Computed values

| Formula | Space group | Theory | Remark | Enthalpy of mixing ΔH_mix from the F-43m end members LiZnAs and LiCdAs [meV per atom] |
|---|---|---|---|---|
| Li2ZnCdAs2 | P-4m2 | r2SCANh | doubtful: it includes the strain energy of another functional's geometry | 9.460 |